Computed values

Within r2SCAN, a Si vacancy near the 4H-SiC/nitrided SiO<sub>2</sub> interface, polar faces (6.4 Å into the 4H-SiC from interface 2, the C face, (000-1), of 4H-SiC against nitrided SiO2, at a site bonded to 4 C) (remark: one site in one model; one charge is only metastable; the same calculation in HSE06 missed its lab check) is found to have a -3/-4 CTL referenced to the 4H-SiC VBM of 2.80 eV.

the Si vacancy (V_Si) near the Al<sub>2</sub>O<sub>3</sub>/4H-SiC(0001) interface (interface 1 between Al<sub>2</sub>O<sub>3</sub> and the Si face, (0001), of 4H-SiC, site 0.8 Å into the 4H-SiC, bonded to 3 C and 1 O) was studied in HSE06 (remark: one site in one model; a metastable level; the defect moves or rebonds away from this site; includes a wider rearrangement of the stack; a broken-symmetry spin state; this method missed its lab check), where its 0/-1 CTL referenced to the 4H-SiC VBM equals 1.58 eV, its thermodynamic charge-transition level ε(0/-1) below the conduction-band minimum of 4H-SiC equals 1.55 eV, its ε(0/-1) − E<sub>VBM</sub>, a-Al<sub>2</sub>O<sub>3</sub> equals 3.18 eV and its thermodynamic transition level (0/-1), energy below the conduction band minimum of amorphous Al<sub>2</sub>O<sub>3</sub> equals 2.26 eV.